Calculated properties

| compound | symmetry | method | result |
|---|---|---|---|
| hexagonal Sc10Si3Sb3 | P-62m, No. 189 | r²SCAN | DOS at EF with SOC 0.67 per eV per atom |
| orthorhombic Cs5Nb2S4Cl9 | Immm, No. 71 | r2SCAN+rVV10 | G-modulus 8.7 GPa; elastic modulus (E) 22.7 GPa; ν 0.30; ρ 3.58 g/cm^3; B 18.4 GPa; universal anisotropy 0.74 |
| Ga2SnTe4 | Cccm | r2SCAN+rVV10 shifted to the HSE06 gap | index of refraction along a at a wavelength of 589 nm 4.96; RI at 589 nm (along b) 5.00; refractive index n in the crystallographic c direction at λ = 589 nm 3.99 |
| Cs4SnBr6 | R-3c | r2SCAN+rVV10 shifted to the HSE06 gap | refractive index in the long-wavelength limit 1.83; optical permittivity ε_opt 3.34; refractive index at 589 nm 1.89; optical anisotropy Δn in the long-wavelength limit 0.010; Δn at 589 nm 0.011; Abbe number Vd 18 |
| SrLuCuSe2S | Cmcm | r²SCAN | energy offset between the first and second valence bands 0.01 eV |
| C22H24Cl4Cu2N6S2 | P-1 | r2SCAN+rVV10 | calculated energy band gap 1.40 eV |
| trigonal ThScZn2Ga2 | P-3m1, No. 164 | r²SCAN | cell volume per atom 19.4 Å³/atom |
| trigonal Th2N2Se | P-3m1, No. 164 | r²SCAN | ∂Eg/∂p -9.8 meV/GPa; calculated bandgap volume deformation potential αV 1.20 eV; calculated dE_g^dir/d ln V -1.31 eV; B 122 GPa |
| Hf4Ga3Al | Pmm2 | r²SCAN | width of the hyperbolic region 0.00 eV; mean interband ε″ (800–2500 nm) 24 |
| trigonal Ba2Pd4InSn | P-3m1, No. 164 | r²SCAN | CIELAB lightness L* 73; CIELAB a* 1; b* 2; CIELAB chroma C* 2 |
| monoclinic Na4CoO3 | Cc, No. 9 | HSE | calculated energy band gap 2.76 eV |
| monoclinic SbAsTe3 | C2/m, No. 12 | GW (G₀W₀@HSE06) | calculated energy band gap 0.56 eV |
| hexagonal Na4Pt3 | P6/mmm, No. 191 | r²SCAN | cell volume per atom 19.1 Å³/atom |
| monoclinic C4H4N6S2 | C2/c, No. 15 | HSE | calculated energy band gap 4.72 eV |
| MgTi2(PO4)3 | R-3c | r2SCAN+U | magnetic polarization J 0.053 T |
| hexagonal Sc3NiAu2Zn3 | P-62m, No. 189 | r²SCAN | G-modulus 30.2 GPa; elastic modulus (E) 82.9 GPa; ν 0.37; ρ 8.39 g/cm^3; B 109 GPa; universal anisotropy 2.1 |
| monoclinic Cs3CuHg2F9 | C2/m, No. 12 | r2SCAN+U | heat of formation -2.27 eV atom⁻¹ |
| CaMg2As2 | P-3m1 | r2SCAN shifted to the HSE06 gap | refractive index at 589 nm (E ⊥ c) 3.12; refractive index n in the crystallographic c direction at λ = 589 nm 3.24 |
| monoclinic KBaPdF6 | Cm, No. 8 | r²SCAN | heat of formation -2.80 eV atom⁻¹ |
| monoclinic Na2AgPaCl8 | P2/m, No. 10 | r2SCAN+rVV10 | energy offset between the first and second valence bands 0.54 eV |
| CrMnFe2 | F-43m | r²SCAN | G-modulus 77.3 GPa; elastic modulus (E) 190 GPa; ν 0.23; ρ 7.33 g/cm^3; B 118 GPa; universal anisotropy 0.81 |
| trigonal Ba3SrMo2O9 | P-3m1, No. 164 | HSE | calculated lowest direct bandgap 1.31 eV |
| rhombohedral BaY3(BO3)4 | R32, No. 155 | r²SCAN | bulk resistivity times mean free path along the axis where the product is largest 99.9 ×10⁻¹⁶ Ω m²; spin polarization of the current -100 % |
| orthorhombic SrLa3Se4 | Cmmm, No. 65 | r2SCAN+rVV10 | Sr 4d projected DOS at the Fermi level (states/eV per Sr atom) 0.30; La 5d projected DOS at the Fermi level (states/eV per La atom) 0.89; La 4f projected DOS at the Fermi level (states/eV per La atom) 0.20; Se 4p projected DOS at the Fermi level (states/eV per Se atom) 0.062 |
| La4Ag3Si | P4/mmm | r²SCAN | mean interband ε″ (800–2500 nm) 35 |
| La2RhIr3Sb4 | P-4m2 | r²SCAN | heat of formation -0.82 eV atom⁻¹ |
| Ba2TiIrO6 | Fm-3m | r²SCAN | highest-frequency O NQR line 1.73 MHz |
| tetragonal Ta2FePd9 | P4/mmm, No. 123 | r²SCAN | electron occupation of the 5d subshell per tantalum atom 3.7; normalized first moment of the occupied Ta 5d projected density of states about EF -4.03 eV; electron occupation of the 3d subshell per iron atom 6.4; normalized first moment of the occupied Fe 3d projected density of states about EF -3.71 eV; electron occupation of the 4d subshell per palladium atom 9.2; normalized first moment of the occupied Pd 4d projected density of states about EF -3.93 eV |
| orthorhombic SrSc2Se4 | Pnma, No. 62 | r2SCAN+rVV10 | density-of-states mass of conduction electrons 0.76 m₀; effective density of states at the conduction band edge at 300 K 1.7e+19 cm^-3; energy separation to the next conduction band 0.17 eV; hole effective mass 0.60 m₀; hole DOS effective mass 0.98 m₀; NV (300 K) 2.4e+19 cm^-3 |
| monoclinic Ce3Al | - | r²SCAN | Ce 5d projected DOS at the Fermi level (states/eV per Ce atom) 0.68; Ce 4f projected DOS at the Fermi level (states/eV per Ce atom) 1.48; Al 3p projected DOS at the Fermi level (states/eV per Al atom) 0.24 |
| hexagonal ZrSe | P63/mmc, No. 194 | r²SCAN | cell volume per atom 20.0 Å³/atom |
| rhombohedral ZrNi4Ga3 | R-3m, No. 166 | r²SCAN | imaginary dielectric function ε2 (interband only) at 3 eV 9.1; imaginary dielectric function ε2 (interband only) at 5 eV 8.6 |